DFT results

YCo4Sn3Sb9 (R3), temperature: 300; r²SCAN+rVV10; maximum directional lattice thermal conductivity at 300 K from the Boltzmann transport equation with r2SCAN 0.86 W/(m·K); κ_L (avg., isotopically pure, 300 K, r2SCAN-BTE) 0.85 W/(m·K); four-phonon (4ph) share of scattering among the phonons responsible for heat transport at 300 K from the Peierls–Boltzmann equation in r2SCAN 22.2 %; cutoff MFP giving half of the total lattice thermal conductivity at 300 K by the BTE with the r2SCAN meta-GGA 4.3 nm; κ_lat along the a axis at 300 K from the phonon Boltzmann equation in r2SCAN 0.86 W/(m·K); b-axis κ_l at T = 300 K obtained by solving the BTE with the r²SCAN functional 0.86 W/(m·K)